rhombohedral Pd6 Si1 Y2 in R-3m, No. 166 was studied in r2SCAN, where its density equals 8.899 g/cm³, its mean distance to the nearest neighbour equals 2.495 Å, its lattice constant a equals 5.690 Å, its lattice constant c equals 16.86 Å and its mean distance from Pd to its nearest neighbour equals 2.374 Å.
Neutral V<sub>Li</sub> (11-fold site) in α-lithium antimonide ((0001)-oriented, in-plane biaxial strain of +2.4%, supercell size 24 atoms) was studied in HSE06 (remark: doubtful), where its net spin moment of the cell equals 0.000 μB and its largest spin moment on one atom equals 0.010 μB.
Within HSE06, neutral V<sub>Ge</sub> in rhombohedral calcium metagermanate (CaGeO<sub>3</sub>) in R-3, No. 148 (40-site supercell) is found to have a calculated widest gap near the Fermi level of 3.216 eV, a calculated gap between filled and empty levels of 0.490 eV, a net spin moment of the cell of 2.001 μB and a largest spin moment on one atom of 0.629 μB.
Within r2SCAN+rVV10, a (001) slab of triclinic Ni2 Se1 Te2 in P-1, No. 2 (t<sub>film</sub> = 19.9 Å) is found to have a calculated band gap of 0.00 eV.
A (10-10) slab of hexagonal Al1 Ti2 in P6<sub>3</sub>/mmc, No. 194 (t<sub>film</sub> = 15.6 Å) was studied in HSE06, where its calculated band gap equals 0.00 eV.
Within PBEsol, cubic Ag1 Cl6 Cs2 Pb1 in Fm-3m, No. 225 is found to have a lattice constant a of 10.60 Å, a density of 4.427 g/cm³, a mean distance to the nearest neighbour of 2.827 Å and a mean distance from Cl to its 2 nearest neighbours of 2.650 Å.
Within GAM, a (100)-oriented film of Pd2 Zn5 (~13 Å thick, outermost Zn replaced by Mg) is found to have a work function of 3.92 eV.
CuBC4N4 in P-43m was studied in HISS, where its calculated widest gap near the Fermi level equals 5.564 eV and its calculated gap between filled and empty levels equals 5.564 eV.
A (110) slab of cubic Cr1 Ir1 Mn1 Si1 in F-43m, No. 216 (t<sub>film</sub> = 8.2 Å) was studied in r2SCAN (remark: doubtful), where its magnetic moment equals 1.03 μB/atom.
C<sub>O</sub> (4-fold site) in HP-clinoenstatite magnesium metasilicate (x_C = 4.17%) was studied in v2-sregTM, where its net spin moment of the cell equals 2.034 μB and its largest spin moment on one atom equals 0.796 μB.
Au substituting for Zn (site 2 of 3) in Sr2Zn4In3Ge in C222 (1 in 12) was studied in r2SCAN, where its substitution energy equals -0.48 eV.
Ni substituting for Cu (2-fold site) in CuSbS2 in P-1 (1 in 8) was studied in PBEsol, where its calculated gap between filled and empty levels equals 0.089 eV.
Within WC, monoclinic Au1 Ca2 Ge2 in C2/m, No. 12 is found to have a density of states within about 0.4 eV of the Fermi level of 0.300 states/eV per atom.
The (10-10) surface of MnCoGe in P-62m (5.3 Å film) was studied in PBEsol, where its mean distance to the nearest neighbour equals 2.349 Å, its distance between the film's outermost nuclei equals 3.861 Å and its shortest distance between two atoms equals 2.279 Å.
Hg<sub>Ag</sub> (site 1 of 2) in monoclinic Ag3 F8 in P2<sub>1</sub>/c, No. 14 (x_Hg = 8.33%) was studied in PBEsol, where its density of states within about 0.4 eV of the Fermi level equals 0.304 states/eV per atom.
Within LDA, neutral B<sub>i</sub> in cubic Cu1 Hf1 In1 Pt1 in F-43m, No. 216 (32-site supercell) is found to have a density of states within about 0.4 eV of the Fermi level of 0.371 states/eV per atom.
Ag<sub>Sn</sub> (site 1 of 2) in rhombohedral tin(IV) sulfide (SnS<sub>2</sub>) in R-3m, No. 166 (substitution level 1/12) was studied in LDA (remark: doubtful), where its net spin moment of the cell equals 0.000 μB and its largest spin moment on one atom equals 0.000 μB.
Within BLYP, a (110) slab of tetragonal Hf4 Pd1 in I4/mmm, No. 139 (t<sub>film</sub> = 6.8 Å) (remark: doubtful: it includes the strain energy of another functional's geometry) is found to have a surface energy of 1.40 J/m2.
Within r2SCAN, a (010) slab of monoclinic ordered ZnS<sub>0.25</sub>Se<sub>0.75</sub> in Cm, No. 8 (t<sub>film</sub> = 3.9 Å) is found to have an electron affinity of 3.09 eV.
Within HSE06+D3(BJ), orthorhombic Mo1 Nb2 S8 V1 in Pmm2, No. 25 is found to have a largest spin moment on one atom of 1.479 μB.
Within PBEsol, La3CrAl3Ge2 in P-62m is found to have a bulk modulus of 76 GPa.
Within r2SCAN, monoclinic Hf1 O4 W1 in C2/m, No. 12 is found to have a volume of 13.4 Å³/atom.
Within r2SCAN, a (110) slab of tetragonal Au1 Ir2 Zn3 in P4/mmm, No. 123 (t<sub>film</sub> = 4.4 Å) is found to have a surface energy of 1.59 J/m2.
Within HISS, a (100) slab of monoclinic ordered In<sub>0.5</sub>Al<sub>0.5</sub>Se in C2/c, No. 15 (t<sub>film</sub> = 12.0 Å) is found to have an ionization potential of 5.64 eV.
orthorhombic Mn7 N8 Ru1 in Fmmm, No. 69 (dopants on nearby sites) was studied in PBEsol (remark: not the ground state), where its density of states within about 0.4 eV of the Fermi level equals 0.676 states/eV per atom, its spin polarisation near the Fermi level equals -12.93 %, its net spin moment of the cell equals 39.87 μB, its largest spin moment on one atom equals 2.576 μB and its interaction energy of the pair (negative for attraction) equals -0.051 eV.
W<sub>Sc</sub> in hexagonal scandium monosulfide (ScS) in P6<sub>3</sub>/mmc, No. 194 (substitution level 1/16) was studied in r2SCAN+rVV10, where its density of states within about 0.4 eV of the Fermi level equals 0.460 states/eV per atom.
Within vdW-DF2, a (11-20) film of KCuCl2 (about 10 Å thick (on the ordered crystal's own axes), with Na for the outermost K) is found to have an ionization potential of 6.10 eV.
The (110) surface of half-Heusler TiIrAs in F-43m (4.2 Å film) was studied in PBEsol, where its ionization potential equals 4.08 eV.
monoclinic Mo1 Ta3 W3 in Cm, No. 8 was studied in HSE12s, where its density of states within about 0.4 eV of the Fermi level equals 0.563 states/eV per atom.
Within r2SCAN+rVV10, neutral Nb<sub>Zr</sub> in hexagonal N3 Nb2 Zr1 in P-6m2, No. 187 (48-site supercell, all Δμ = 0 relative to the elemental phases) is found to have a formation energy of 1.07 eV.
A freestanding sheet of monoclinic Hf1 Se8 Ti2 V1 in P2/m, No. 10 (2 layers thick) was studied in HISS (remark: doubtful: this k-mesh is coarse for a metal), where its work function equals 6.32 eV.
A (100) slab of tetragonal In6 La1 Ni4 in I-42m, No. 121 (t<sub>film</sub> = 10.0 Å) was studied in r2SCAN, where its calculated band gap equals 0.00 eV.